DFT results

At the HISS level, a C dangling bond (backed by three C, a C on a Si site of the top layer) with P in place of the C near the interface of SiO2 on the polar faces of 4H-SiC (model 4) (1.1 Å from the SiO2/4H-SiC(0001) Si-face interface (interface 1), on the 4H-SiC side) (remark: one site in one model; one charge is only metastable; the same calculation in HSE06 missed its lab check) shows an ε(+2/+1) − E_VBM, 4H-SiC of -0.01 eV.